Calculated properties

Compound	Space group	Method	Volume [Å³ per atom]
Zr<sub>2</sub>Nb<sub>4</sub>Mo<sub>2</sub>Si<sub>3</sub>Ge	#5	N12	16.5